Calculated properties

crystal	symmetry	experimental value	method	result
KSc2F7	Cmmm	-	r2SCAN	density ρ 3.12 g cm⁻³; decomposition energy (negative if stable) -23 meV per atom; E_coh 5.57 eV/atom
1T-zirconium ditelluride	P-3m1	density = 6.38 g/cm³, cohesive energy = 4.58 eV per atom (heats of formation)	r2SCAN	density ρ 5.89 g cm⁻³; decomposition energy (negative if stable) -86 meV per atom; E_coh 4.48 eV/atom; density of states at the Fermi level 0.14 per eV per atom